Formula & Symmetry & System & Functional & Result \\
\hline
Fe8Co3Pt2Ni3 & Amm2 & -1.6% biaxial strain in the (100) plane & PBEsol & density of states within about 0.4 eV of the Fermi energy 1.050 states/eV per atom; spin polarization near E$_{F}$ -31.68 %; largest on-site spin moment 2.646 μ_B; total energy per atom referenced to zero strain 6.813 meV atom⁻¹; mean in-plane stress σ$_{∥}$ (positive = tensile) -6.204 GPa \\
Ca$_{5}$S$_{4}$Se & C2/m & - & PBEsol & average volume per atom 23 Å^3/atom \\
LuScSi & I4/mmm & - & r2SCAN & E$_{f}$ -0.7 eV atom⁻¹ \\
Pb6SSeTe4 & Cm & - & HISS+SOC & theoretical E$_{g}$ 0.4 eV \\
CoCuAuNi2 & P4mm & -0.8% biaxial strain in the (001) plane & PBEsol & density of states within about 0.2 eV of the Fermi energy 0.995 states/eV per atom; spin polarization near E$_{F}$ -55.42 %; largest on-site spin moment 1.783 μ_B; total energy per atom referenced to zero strain 0.741 meV atom⁻¹; mean in-plane stress σ$_{∥}$ (positive = tensile) -1.154 GPa \\
Zr$_{4}$B$_{2}$SbS & P-6m2 & - & HSE06 & theoretical E$_{g}$ 0.0 eV \\
Se$_{2}$S & P2$_{1}$ & -1.2% biaxial strain in the (001) plane & HSE06+D3 & unit-cell parameter a 4.325 angstrom; b 8.584 angstrom; lattice parameter c 4.701 angstrom; mass density 3.616 g/cm³; ⟨d$_{NN}$⟩ 2.201 angstrom; shortest Se–X distance (X in the first shell) 2.200 angstrom \\
C30H18 & C2/c & at 4 GPa & HSE06+D3 & theoretical min. direct gap 1.503 eV \\